DFT results

transition-state theory on rev-vdW-DF2//r²SCAN+rVV10 run on pristine (100) surface of TiN, reaction Hthd → C11H19O2* + H* (by C-H scission, with the H going to the surface's N; Hthd = 2,2,6,6-tetramethyl-3,5-heptanedione (enol)), lateral cell area 1.78 nm², under 10 Pa of gas (remark: this method missed its lab check on sticking probabilities; the product can fall back, so it assumes a further step that takes 1 s; with estimated vibrations) finished: log10 of the net rate per site in s⁻¹, ignoring competing reactions (150 °C) = -21.6, log10 of the net rate per site in s⁻¹, ignoring competing reactions (250 °C) = -17.2, log10 of the net rate per site in s⁻¹, ignoring competing reactions (350 °C) = -15.3, log10 of the net rate per site in s⁻¹, ignoring competing reactions (450 °C) = -15.1
ωB97M-V//ωB97X-D3(BJ) run on e + Zn(OH) → Zn+ + OH- + e (ion-pair production, gas phase) (remark: not checked against measurements) finished: thermochemical threshold energy at 0 K = 9.47 eV
ωB97M-V//ωB97X-D3(BJ) run on the gas-phase dissociation MoSF4 → MoSF3 + F (remark: not checked against measurements) finished: bond dissociation energy at 0 K = 4.29 eV
r²SCAN + spin-orbit coupling run on delta-ZrH2 (Fm-3m), geometry optimized at the r²SCAN level (remark: the lattice has imaginary phonons at 295 K in one or more functionals) finished: ballistic conductance per area (across the (001) plane) = 0.502 ×10¹⁵ S/m², ballistic conductance per area (across the (110) plane) = 0.522 ×10¹⁵ S/m², ballistic conductance per area (across the (111) plane) = 0.533 ×10¹⁵ S/m²
RPBE ΔSCF on r²SCAN+rVV10 geometries run on (2×2)-O/Ru(0001) (0.25 ML, hcp hollow), P atom (in ClP; bonded to Cl, and to O and 2 Ru of the surface) of reacted PCl3 (split into ClP (on O and Ru) and 2 × Cl (on Ru)), coverage = 0.99/nm2 (remark: its lab check passed, but had no case like this; other products may be lower) finished: core-level P 2p3/2 binding energy (from the Fermi level, calibrated to one measured line) = 130.43 eV
r²SCAN+rVV10 run on Zn-Si co-doped wurtzite Al0.67Sc0.33N with 2.08% Zn and 2.08% Si on the cation sites, zero stress, one Al30Sc16SiZnN48 special quasirandom structure (SQS) finished: longitudinal sound speed along c at open circuit = 8.77 km/s
ωB97M-V//ωB97X-D3(BJ) run on PtF2⁺ + F + 2e⁻ channel in electron ionization of gaseous PtF3 (remark: not checked against measurements) finished: thermochemical threshold energy at 0 K = 13.66 eV
HSE06 hybrid DFT run on N on O's site in amorphous In-Ga-Zn oxide (In:Ga:Zn = 1:2:1), at an O site originally bonded to Ga at 1.82 Å, Ga at 1.90 Å, In at 2.20 Å (remark: a learned potential made the glass; not checked against measurements, and a related check on crystals missed; a single hole may be bound too weakly; one site in one model) finished: effective correlation energy U = -0.10 eV
rev-vdW-DF2 run on reaction Al(CH3CH(CH2)CH3)2* + TiCpCl3* → Al(CH3CH(CH2)CH3)2Cl* + TiCpCl2* on Al-terminated Al3Ti(110) (remark: this method missed its lab check; the program warned about an electronic state; a lower minimum lies just before the saddle; the top lies below the separated reactants or products) finished: activation barrier from the separately adsorbed reactants = -0.10 eV
B2GP-PLYP-D3(BJ)//ωB97X-D3(BJ) run on gas-phase dissociative ionization e⁻ + SnCl2(NHMe2) → SnCl2⁺ + HNMe2 + 2 e⁻ (remark: not checked against measurements) finished: thermochemical threshold energy at 0 K = 11.17 eV
harmonic transition-state theory on RPBE//rev-vdW-DF2 run on reaction Mo(N(CH3)2)4* + O* → Mo(CH3NCH2)(N(CH3)2)3* + OH* on Mo(110) finished: log10 of the forward rate constant in s⁻¹ (200 °C, per site at unit coverages) = 0.9, log10 of the forward rate constant in s⁻¹ (300 °C, per site at unit coverages) = 3.1, log10 of the forward rate constant in s⁻¹ (400 °C, per site at unit coverages) = 4.7, log10 of the backward rate constant in s⁻¹ (300 °C, per site at unit coverages) = 2.3
B3LYP-D4/C-PCM run on third intermediate in the aqueous cleavage of the Si-Si bond of SiH2(OH)-SiF3 (a cluster model of silicon) by HF2⁻, 3 further explicit waters, etchant at 1 mol/L, associative path; at this point: with the bond broken and a new group on the center finished: Si-Si distance (bond to the leaving group) = 4.865 Å
r²SCAN+rVV10 run on bare C54 TiSi2(001) surface, reaction [C2H3O2]* + Hf(NMe2)4 → NMe2* + [C2H3O2]Hf(NMe2)3* (Hf(NMe2)4 = tetrakis(dimethylamido)hafnium) at a full inhibitor layer of acetic acid (bound by AcOH → C2H3O2* + H*; 3.2 per nm²), less one molecule per cell,, lateral cell area: 1.57 nm² (remark: not checked against measurements; an unconfirmed saddle; the slab has a lower form) finished: transition-state energy (relative to the separated reactants) = -0.29 eV, activation barrier (from the adsorbed state) = 1.40 eV
RPBE run on bulk diffusion of Al in Cu (remark: the same calculation in r2SCAN missed its lab check) finished: energy of the substitutional Al above the most stable state of Al there = 0.00 eV, energy of the pair of substitutional Al and a vacancy on Cu sites above the most stable state of Al there = 0.99 eV
DFT-LDA run on polar orthorhombic Hf0.5Zr0.5O2 (space group Pca2_1) with 3.12% of the cations replaced by Ta and 1.56% of the anions replaced by N, unstressed, a single quasi-random Zr16Hf15TaO63N supercell, uniform P reversal in which polar and spacer layers trade places (remark: not checked against measurements) finished: energy of the reversed state relative to the start, with the dopants left in place = 7.0 meV per formula unit, spontaneous polarization (half the charge switched along c) = 57.1 μC/cm²
r2SCAN meta-GGA run on amorphous InGaZnO4 of low density (5.53 g/cm³), O atom (bonded to 1 Ga and 2 Zn; 3.14 Å from the defect) at interstitial H (charge -1; as a hydroxyl; nearest metals Zn at 2.4 Å, Zn at 2.5 Å, Zn at 2.6 Å, In at 3.3 Å and Ga at 3.4 Å) (remark: not checked against measurements; a learned potential made the glass; it may ionize in a larger cell; metals trap two of the electrons, and in HSE06 such forms are almost never as stable as charge +1; includes a lasting rearrangement of the glass; without the cell's charged background, about 0.2 eV higher per unit of positive charge; with the core hole its sign may differ) finished: initial-state O 1s binding-energy shift (relative to its element's mean in the defect-free film) = -0.28 eV, initial-state O 1s binding-energy shift (relative to the same atom without the defect) = 0.02 eV
DFT (PBEsol) run on antipolar orthorhombic (Pbca) ZrO2 with Ge on 6.25% of the cation sites, clamped to the polar phase's (001) plane at +1% biaxial strain, in its own lowest orientation, one quasi-random Zr30Ge2O64 cell (remark: not checked against measurements) finished: calculated band gap (counting any defect levels) = 3.14 eV
HSE06+rVV10 on r²SCAN+rVV10 geometries run on one W atom on a free-standing h-BN sheet, one layer thick, with a 21.8° grain boundary built from 5-7 dislocation cores with B-B bonds (remark: not checked against measurements; assumes that the spin changes freely) finished: barrier to pass through the sheet from where it lands (from above) = 1.84 eV, barrier to pass through the sheet from where it lands (from below) = 1.67 eV
DD-r²SCAN run on α-quartz SiO2 (P3221), O monovacancy, N↑ − N↓ equivalent to 1 μB at q = +1 and 0 μB at q = 0, higher-lying local minimum at q = 0 (remark: one charge is never the lowest (negative U); such values missed their lab check) finished: vertical emission energy if radiative (electron capture at charge +1) = 2.08 eV, vertical photoionization energy (electron release from charge 0) = 5.28 eV, vertical emission energy if radiative (hole capture at charge 0) = 5.30 eV, vertical photoionization energy (hole release from charge +1) = 8.50 eV
r²SCAN-D4//ωB97X-D3(BJ) run on gas-phase silylation Pt(CH3)3Cp + Si2H6 → Pt(SiH3)(CH3)2Cp + SiH3CH3 (remark: not checked against measurements) finished: reaction enthalpy at 298 K = -114.4 kJ/mol
RPBE on rescaled rev-vdW-DF2 geometries run on atomic nitrogen incorporated interstitially just below the Al-terminated (001) facet of θ-CuAl2, weakest-bound of 7 N_ads per cell (9.6 nm⁻²) taken to its lowest-energy N_sub site ≤ 2.15 Å deep, the rest remaining N_ads (remark: the same calculation in rev-vdW-DF2 missed its lab check on pure metals; the layer reconstructs the surface, and other reconstructions may be lower; a whole plane shifted sideways, so it may depend on the slab's size; metastable, as a structure with another adatom moved lies lower; reference state: metastable, as a structure with another adatom moved lies lower) finished: energy relative to N on the surface = -0.56 eV
one-shot HSE06 on r²SCAN+rVV10 orbitals and geometries run on freestanding rutile-type GeO2 (P42/mnm) nanosheet with (110) faces and a thickness of 4 cation layers, biaxial strain ε = +2%, bare surfaces (remark: not checked against measurements; the k-mesh can miss a band edge) finished: electron affinity (from the bulk band edge, mean of both faces) = 6.11 eV
DFT (PBEsol) run on PtSi (Pnma), off-center F on the Si site (remark: the crystal distorts easily, so it may depend on the cell; may depend on the cell's size) finished: relaxation volume (192-site supercell) = 1.1 Å³, distance from the defect atom to the nearest Si atom = 1.70 Å, displacement of the F defect atom from the center of its site = 0.95 Å, Bader charge of the F defect atom = -0.88 e
rev-vdW-DF2//r²SCAN+rVV10 run on Nb(110) with 0.8 F per nm² on its terrace, etch step *NbF3 + *F → NbF4(g) (the Nb is an adatom, and takes F from the terrace), 1.23 nm² cell (remark: not checked against measurements) finished: reaction energy (to the adsorbed products, before desorption) = 0.51 eV, reaction energy (to the adsorbed product in its lowest form found) = -0.11 eV
rev-vdW-DF2 on r²SCAN+rVV10 geometries run on PSG with a 1:8 P:Si atomic ratio (modeled as Si32P4O74), reaction Si-O + HF → Si-F + H-O of one molecule with one Si-O bond, one bond selected for low ETS, r = 1.63 Å, CN(attacked Si) = 4 O, CN(leaving O) = 2 Si, θ(Si–O–Si) = 127° (remark: not checked against measurements; the glass is a bond-switching model) finished: energy of the molecule beside the bond before it reacts (relative to the free gas and the empty glass) = -0.40 eV
r²SCAN+rVV10 run on non-crystalline SiC hydrogenated to 42 at.% H (cell formula Si40C44H60), reaction Si-C + H2 → Si-H + H-C of one molecule with one Si-C bond, for cleavage of one typical Si–C bond of length 1.88 Å, Si center bound to 4 C, departing C bound to 2 H and 2 Si, angles at C of 107°, 108° and 111° to the bond (remark: not checked against measurements; the glass is a bond-switching model) finished: energy of the molecule beside the bond before it reacts (relative to the free gas and the empty glass) = -0.10 eV
DD-r²SCAN run on wurtzite GaN (P63mc), Ru replacing Ga, N↑ − N↓ equivalent to 1 μB at q = 0 and 2 μB at q = -1, higher-lying local minimum at q = -1 (remark: a lower electronic state was found) finished: mass-weighted displacement ΔQ between the charge states (0/-1) = 1.95 amu^½ Å, largest displacement of an atom between the charge states (0/-1) = 0.18 Å
r2SCAN meta-GGA run on Ir (Fm-3m), O interstitial finished: relaxation volume (216-site supercell) = 12.0 Å³, distance from the defect atom to the nearest Ir atom = 1.94 Å, Bader charge of the O defect atom = -0.95 e
HSE06 hybrid DFT run on rhombohedral Bi2Te3 (R-3m), Cu interstitial finished: distance from the Cu atom to its nearest neighbour, Te (charge +1) = 2.59 Å
transition-state theory on r²SCAN+rVV10 run on porous organosilicate glass (SiCOH) with two methyl groups to three Si (modelled as Si27C18O45H54), one Ne atom, at one cell's bottleneck, centred 2.69 Å from the nearest atom of the undisturbed glass, closest contact Ne to H 2.71 Å (remark: not checked against measurements; the glass is a bond-switching model; may be far too high, as there is hardly a barrier; a lower path may be missing; the top is approximate, as no saddle converged; uncertain by an order of magnitude or more; a real film may be far more permeable) finished: log10 of the permeability in mol/(m s Pa) (that cell's, dilute gas, 25 °C) = -11.7, log10 of the permeability in mol/(m s Pa) (that cell's, dilute gas, 200 °C) = -11.9, log10 of the permeability in mol/(m s Pa) (that cell's, dilute gas, 400 °C) = -11.9
r²SCAN + T-matrix and Boltzmann transport run on 3C-SiC (F-43m), Na replacing Si, RTA at 300 K, 1×10^20 uncharged defects per cm³, each with 3 unpaired electrons (remark: this method missed its lab check; leaves out scattering by the defect's spin or reorientation; may not be converged in the phonon mesh; the change in the bonds probably reaches beyond the atoms calculated) finished: phonon frequency (below which 50% of the heat is carried) = 2.1 THz, phonon mean free path (below which 50% of the heat is carried) = 2400 nm
r²SCAN+rVV10 run on H–Si(110) (every top-layer Si singly H-terminated), reaction Si-H* + SiH3Cl → Si-SiH3* + HCl, lateral cell area: 1.25 nm² finished: length of the new Si-Si bond in the product = 2.35 Å